Calculated properties

Formula & Space group & Theory & Mass density [g/cm3] & Energy relative to competing phases [meV atom⁻¹] & Cohesive energy of the solid [eV per atom] \\
\hline
Mo2Be10C7 & P-3m1 & r²SCAN & 4.31 & 2 & 5.66 \\
CsRb$_2$BiF$_6$ & R3, No. 146 & r²SCAN & 4.46 & 20 & 3.79 \\